Simulation summary

formula & space group & theory & volume [Å³ per atom] \\
\hline
TaVCr & Imma & r²SCAN & 14.3 \\